Simulation summary

Calculations on CdAu₅ (space group P6̄2m) with SevenNet-l3i5 (machine-learned potential) yield a lowest zone-center optical phonon frequency (negative if imaginary) of 31.31 cm-1.

Calculations on Al₃Co₂Mn (space group I4/mmm) with GGA-PBEsol yield a lowest zone-center optical phonon frequency (negative if imaginary) of 164.5 cm-1.